First-principles data

DFT-PBEsol run on ordered YSc₀.₅In₀.₅N₂ [No. 10], -0.8% biaxial strain parallel to (001) (remark: doubtful) finished: orientationally averaged electronic relative permittivity ε_r,∞ = 10.16, orientationally averaged refractive index in the long-wavelength limit = 3.188
DFT-PBEsol run on ordered Sn₀.₇₅Si₀.₂₅O₂ [No. 3], using the Sn₃GeO₈ cell parameters (remark: doubtful) finished: orientationally averaged electronic relative permittivity ε_r,∞ = 4.777, orientationally averaged refractive index in the long-wavelength limit = 2.186
DFT-PBE run on ZrGeO₄ [No. 65] finished: orientationally averaged electronic relative permittivity ε_r,∞ = 4.864, orientationally averaged refractive index in the long-wavelength limit = 2.205
DFT-PBEsol run on YTlBr₄ [No. 65], +0.75% uniaxial deformation along [001] finished: orientationally averaged electronic relative permittivity ε_r,∞ = 3.848